## B2 CoAl (space group Pm-3m, No. 221)
CHGNet 0.3.0 (machine-learned potential) results
cell volume per atom: 11.6 Å³/atom